Computed values

r2SCAN+rVV10 predicts that initially bare diamond(100), with symmetric dimers (2×1), after adsorbing 4.0 HF per nm² (1.01 nm² surface cell) (remark: r2SCAN+rVV10's magnetism here may be an artefact) has a mean atoms-in-molecules (AIM) charge by Bader partitioning for added F with C coordination number 1 of -0.68 e and a d_F-C (avg.), added F bound to 1 C of 1.377 Å. r2SCAN+rVV10 predicts that initially bare CoSi2(111), ending in a Si-Co-Si trilayer, after adsorbing 0.9 O per nm² (1.10 nm² cell) has an avg. Bader charge, added O bonded to 1 Co and 1 Si of -1.37 e, a mean O–Co distance for added O bonded to 1 Co and 1 Si of 1.918 Å and an avg. O–Si bond length, added O coordinated by 1 Co and 1 Si atoms of 1.608 Å. r2SCAN+rVV10 predicts that the clean Nb(110) surface after uptake of 19.6 N atoms/nm² (0.92 nm² surface cell) has a Bader charge averaged over added nitrogen atoms that each bind 6 Nb and sit over 0.6 Å below one or more of those of -1.77 e and an avg. N-Nb bond length (added N bonded to 6 Nb, ≥1 of them over 0.6 Å above it) of 2.172 Å. r2SCAN+rVV10 gives GaN(0001) with every outermost Ga singly capped (NH2:NH3 = 3:1), after adsorptive uptake of 5.7 HCl nm⁻² (1.05 nm² surface cell) (remark: a rebuilt layer, which a real surface needn't reach; the polar slab has an unscreened field) a mean atoms-in-molecules (AIM) charge by Bader partitioning for added H with N coordination number 1 of 0.39 e and a d_H-N (avg.), added H bound to 1 N of 1.022 Å. r2SCAN+rVV10 predicts that α-quartz SiO2(10-10) with 7.6 vicinal silanols per nm², after adsorbing 0.8 HCl per nm² (1.31 nm² surface cell) has a mean atoms-in-molecules (AIM) charge by Bader partitioning for added Cl with H coordination number 1 of -0.44 e and a d_Cl-H (avg.), added Cl bound to 1 H of 1.335 Å. r2SCAN+rVV10 gives initially bare Ru(10-10), after adsorbing 26.2 H per nm² (0.92 nm² cell) (remark: r2SCAN+rVV10's magnetism here may be an artefact) a mean atoms-in-molecules (AIM) charge by Bader partitioning for added H with Ru coordination number 1 of -0.08 e and a d_H-Ru (avg.), added H bound to 1 Ru of 1.595 Å. r2SCAN+rVV10 gives HBr/4H-SiC(11-20) at 0.9 HBr nm⁻², from the clean surface (1.07 nm² surface cell) a mean atoms-in-molecules (AIM) charge by Bader partitioning for added Br with Si coordination number 1 of -0.73 e and a d_Br-Si (avg.), added Br bound to 1 Si of 2.239 Å. r2SCAN+rVV10 predicts that TiO2(001) (anatase, initially bare) after HF adsorption to a surface coverage of 5.5 per square nanometer (1.28 nm² surface cell) (remark: a rebuilt layer, which a real surface needn't reach; the starting surface has a lower form) has a mean atoms-in-molecules (AIM) charge by Bader partitioning for added F with Ti coordination number 1 of -0.69 e and a d_F-Ti (avg.), added F bound to 1 Ti of 1.832 Å. r2SCAN+rVV10 gives the clean Rh(100) surface after uptake of 0.9 H atoms/nm² (1.15 nm² surface cell) (remark: its electronic state is in doubt) a mean atoms-in-molecules (AIM) charge by Bader partitioning for added H with Rh coordination number 2 of -0.18 e and a d_H-Rh (avg.), added H bound to 2 Rh of 1.752 Å. r2SCAN+rVV10 predicts that bixbyite-type Y2O3(111) prefluorinated with 3.1 F/nm² in bridge sites, after uptake of 0.5 HF/nm² (1.94 nm² surface cell) has a mean atoms-in-molecules (AIM) charge by Bader partitioning for added H with O coordination number 1 of 0.56 e and a d_H-O (avg.), added H bound to 1 O of 0.963 Å. r2SCAN+rVV10 predicts that Ge(111), each top Ge atom capped by one H, after adsorption of 3.2 H nm⁻² (1.25 nm² surface cell) (remark: a rebuilt layer, which a real surface needn't reach) has a mean atoms-in-molecules (AIM) charge by Bader partitioning for added H with Ge coordination number 1 of -0.30 e and a d_H-Ge (avg.), added H bound to 1 Ge of 1.525 Å. r2SCAN+rVV10 predicts that initially bare Mo(100), after adsorbing 1.3 H per nm² (0.79 nm² cell) (remark: r2SCAN+rVV10's magnetism here may be an artefact) has a mean atoms-in-molecules (AIM) charge by Bader partitioning for added H with Mo coordination number 2 of -0.49 e and a d_H-Mo (avg.), added H bound to 2 Mo of 1.917 Å. r2SCAN+rVV10 predicts that initially bare rutile SnO2(110), after adsorbing 1.6 HF per nm² (1.29 nm² cell) (remark: sensitive to the slab's thickness) has a mean atoms-in-molecules (AIM) charge by Bader partitioning for added H with O coordination number 1 of 0.64 e and a d_H-O (avg.), added H bound to 1 O of 0.976 Å. r2SCAN+rVV10 gives initially clean monoclinic WO3(001) with 3.7 O atoms per nm² replaced by S (1.08 nm² surface cell) a mean atoms-in-molecules (AIM) charge by Bader partitioning for added S with W coordination number 1 of -0.51 e and a d_S-W (avg.), added S bound to 1 W of 2.121 Å. r2SCAN+rVV10 gives OH-covered m-ZrO2(001) with 7.5 nm⁻² bridge-bonded OH, after one-for-one Br-for-OH exchange of 3.7 OH nm⁻² (1.07 nm² surface cell) a mean atoms-in-molecules (AIM) charge by Bader partitioning for added Br with Zr coordination number 1 of -0.67 e and a d_Br-Zr (avg.), added Br bound to 1 Zr of 2.730 Å. r2SCAN+rVV10 gives hydroxylated α-Al2O3(1-102), with 4.1 terminal OH and 4.1 bridging OH per nm², after adsorbing 1.6 HCl per nm² (1.22 nm² surface cell) (remark: the starting surface has a lower form) a mean atoms-in-molecules (AIM) charge by Bader partitioning for added H with O coordination number 1 of 0.66 e and a d_H-O (avg.), added H bound to 1 O of 1.012 Å. r2SCAN+rVV10 gives a rearranged form of hydroxylated hexagonal La2O3(0001), with OH, after adsorbing 3.3 HCl per nm² (1.20 nm² cell) (remark: a rebuilt layer, which a real surface needn't reach) a mean atoms-in-molecules (AIM) charge by Bader partitioning for added Cl with La coordination number 3 of -0.78 e and a d_Cl-La (avg.), added Cl bound to 3 La of 3.032 Å. r2SCAN+rVV10 predicts that AlN(0001) with every outermost Al singly capped (OH:H2O = 3:1), after adsorptive uptake of 1.0 HCl nm⁻² (1.00 nm² surface cell) (remark: a rebuilt layer, which a real surface needn't reach; the polar slab has an unscreened field; the starting surface has a lower form) has a mean atoms-in-molecules (AIM) charge by Bader partitioning for added H with N coordination number 1 of 0.32 e and a d_H-N (avg.), added H bound to 1 N of 1.015 Å. r2SCAN+rVV10 gives the (010) face of orthorhombic NiSi (Pnma, b shortest), initially bare, with sulfur adsorbed at an areal density of 3.5 atoms nm⁻² (1.13 nm² surface cell) (remark: a rebuilt layer, which a real surface needn't reach; the starting surface has a lower form) an avg. Bader charge, added S bonded to 1 Ni and 2 Si of -1.18 e, a mean S–Ni distance for added S bonded to 1 Ni and 2 Si of 2.431 Å and an avg. S–Si bond length, added S coordinated by 1 Ni and 2 Si atoms of 2.224 Å. r2SCAN+rVV10 predicts that initially bare β-Si3N4(10-10), after adsorbing 6.8 HBr per nm² (1.32 nm² cell) (remark: a rebuilt layer, which a real surface needn't reach) has a mean atoms-in-molecules (AIM) charge by Bader partitioning for added Br with Si coordination number 1 of -0.70 e and a d_Br-Si (avg.), added Br bound to 1 Si of 2.240 Å.